Computed values

* orthorhombic FeMn5Sn2 in #38, uniaxial strain ∥ [010]: -1%: DFT-PBEsol density of states within about 0.2 eV of the Fermi level 0.803 states/eV per atom, spin polarisation near the Fermi level 19.97 %, largest spin moment on one atom 1.599 μB, energy relative to the unstrained cell 0.879 meV/atom, uniaxial stress, positive in tension -2.173 GPa
* orthorhombic O5TiW in #38: DFT-PBE density of states within about 0.2 eV of the Fermi level 0.080 states/eV per atom
* cubic niobium nitride in #225: MS2 density of states within about 0.2 eV of the Fermi level 0.475 states/eV per atom, mean Fermi velocity 8.451 10⁵ m/s
* hcp Ni in P63/mmc, +3% biaxial strain in the (0001) plane, other dimensions held: DFT-PBEsol density of states within about 0.2 eV of the Fermi level 2.152 states/eV per atom, spin polarisation near the Fermi level -83.62 %, largest spin moment on one atom 0.658 μB, energy relative to the unstrained cell 27.76 meV/atom, mean in-plane stress, positive in tension 13.27 GPa; vs observed: unstrained Ni (fcc, Fm-3m): ordered moment = 0.6 μB (for Ni, 0 K, neutron diffraction)
* WRe in Cmmm, +2% biaxial strain in the (100) plane, other dimensions held: DFT-PBEsol density of states within about 0.2 eV of the Fermi level 0.872 states/eV per atom, mean Fermi velocity 6.548 10⁵ m/s, energy relative to the unstrained cell 28.50 meV/atom, mean in-plane stress, positive in tension 14.23 GPa
* tetragonal AgSb3V2 in #115, keeping the AgHf2Sb3 lattice: DFT-PBE (remark: doubtful) density of states within about 0.2 eV of the Fermi level 0.664 states/eV per atom, spin polarisation near the Fermi level 20.40 %
* tetragonal CoFeNi in #107: DFT-PBEsol density of states within about 0.2 eV of the Fermi level 1.145 states/eV per atom, mean Fermi velocity 2.614 10⁵ m/s, spin polarisation near the Fermi level -65.32 %, largest spin moment on one atom 2.465 μB
* RuMn in Cmmm: WC (remark: not the ground state) density of states within about 0.2 eV of the Fermi level 1.407 states/eV per atom, mean Fermi velocity 3.286 10⁵ m/s, spin polarisation near the Fermi level 43.44 %, largest spin moment on one atom 2.814 μB
* tetragonal CuO4Sn3 in #99: DFT (LDA) density of states within about 0.2 eV of the Fermi level 0.226 states/eV per atom
* orthorhombic Ga4La2NiPd in #38, uniaxial strain ∥ [010]: +1%: revPBE density of states within about 0.2 eV of the Fermi level 0.691 states/eV per atom, energy relative to the unstrained cell 0.884 meV/atom, uniaxial stress, positive in tension 1.117 GPa
* tetragonal AlCuPt2 in #123, uniaxial strain ∥ [001]: +3.6%: DFT-PBE density of states within about 0.2 eV of the Fermi level 0.220 states/eV per atom
* hexagonal Co3Fe in #187: DFT (r2SCAN) density of states within about 0.2 eV of the Fermi level 0.869 states/eV per atom, mean Fermi velocity 3.134 10⁵ m/s, spin polarisation near the Fermi level -70.16 %, largest spin moment on one atom 2.778 μB
* C15 ZrMo2 in Fd-3m, +0.8% biaxial strain in the (001) plane: r2SCAN+rVV10 density of states within about 0.2 eV of the Fermi level 0.517 states/eV per atom
* hexagonal C2CrMo in #194: DFT-PBEsol (remark: doubtful: the average over energy may be far from the value at the Fermi level itself, and can even change the other way) density of states within about 0.2 eV of the Fermi level 0.311 states/eV per atom
* CrSe2 in P-3m1, -0.75% biaxial strain in the (0001) plane: DFT (LDA) density of states within about 0.2 eV of the Fermi level 0.645 states/eV per atom, mean Fermi velocity 3.193 10⁵ m/s, spin polarisation near the Fermi level 76.58 %, largest spin moment on one atom 2.258 μB, energy relative to the unstrained cell 0.962 meV/atom, mean in-plane stress, positive in tension -1.002 GPa
* orthorhombic PtSi2Ta in #31: AM05 density of states within about 0.2 eV of the Fermi level 0.645 states/eV per atom
* Co2PdNi3 in P3m1: DFT-PBEsol density of states within about 0.2 eV of the Fermi level 1.225 states/eV per atom, spin polarisation near the Fermi level -72.64 %, largest spin moment on one atom 1.764 μB
* orthorhombic TaW in #65, +3% axial strain along [010] at fixed cross-section: DFT-PBEsol density of states within about 0.2 eV of the Fermi level 0.761 states/eV per atom, mean Fermi velocity 6.303 10⁵ m/s
* rhombohedral HfN5Ta2Zr2 in #166: vdW-DF-cx density of states within about 0.2 eV of the Fermi level 0.346 states/eV per atom
* tetragonal C2HfNb in #123, +1.6% biaxial (100) strain at constant perpendicular cell length: WC density of states within about 0.2 eV of the Fermi level 0.317 states/eV per atom, mean Fermi velocity 6.796 10⁵ m/s
* orthorhombic AgMo in #65, +2.4% axial strain along [100] at fixed cross-section: DFT (LDA) density of states within about 0.2 eV of the Fermi level 0.688 states/eV per atom, mean Fermi velocity 5.727 10⁵ m/s
* orthorhombic Ge2Si2Ti3Zr in #25, under an applied pressure of 16 GPa: DFT (LDA) density of states within about 0.2 eV of the Fermi level 0.533 states/eV per atom
* tetragonal Co6NbTa in #123: DFT-PBE density of states within about 0.2 eV of the Fermi level 0.915 states/eV per atom
* rhombohedral CNbPV in #160: DFT (r2SCAN) density of states within about 0.2 eV of the Fermi level 0.569 states/eV per atom, mean Fermi velocity 3.493 10⁵ m/s
* rhombohedral BrHg2P in #166: DFT (r2SCAN) density of states within about 0.2 eV of the Fermi level 0.293 states/eV per atom, mean Fermi velocity 6.611 10⁵ m/s
* rhombohedral ReSSe in #160: r2SCAN+rVV10 density of states within about 0.2 eV of the Fermi level 0.938 states/eV per atom, mean Fermi velocity 2.383 10⁵ m/s, shear modulus (Hill average) 12.99 GPa, Young's modulus (Hill average) 34.33 GPa, elastic constant C11 59.52 GPa, elastic constant C12 2.14 GPa
* orthorhombic Al4CuNiRhRu in #25: DFT (LDA) density of states within about 0.2 eV of the Fermi level 0.464 states/eV per atom
* WCrGe2Si2 in Amm2, +3% biaxial strain in the (001) plane: WC (remark: doubtful) density of states within about 0.2 eV of the Fermi level 0.188 states/eV per atom
* cubic AlLi2Rh in #216: DFT-PBEsol density of states within about 0.2 eV of the Fermi level 0.328 states/eV per atom, mean Fermi velocity 7.884 10⁵ m/s
* hexagonal CuIn2Ni3 in #187, under an applied pressure of 6 GPa: DFT-PBE density of states within about 0.2 eV of the Fermi level 0.500 states/eV per atom
* HfAlC2 in R-3m, -1% biaxial strain in the (0001) plane: optB88-vdW density of states within about 0.2 eV of the Fermi level 0.542 states/eV per atom, mean Fermi velocity 4.526 10⁵ m/s
* tetragonal Ba2O6RuTa in #123: PW91 density of states within about 0.2 eV of the Fermi level 0.280 states/eV per atom, spin polarisation near the Fermi level -34.94 %, largest spin moment on one atom 0.720 μB